Calculated properties

Formula & Symmetry & Theory & Result \\
\hline
Ca3Y4S8 & C2/m & r²SCAN & bulk modulus 68 GPa \\
BaYIn2 & P4/mmm & r²SCAN & resistivity times mean free path along worst axis 31.0 ×10⁻¹⁶ Ω m² \\